TiNbMoAl5 (P4/mmm), neutral Al vacancy (next to 6 Al, 2 Mo, 2 Nb and 2 Ti), 32-atom cell by BEEF-vdW -> density of states within about 0.4 eV of the Fermi level 0.586 states/eV per atom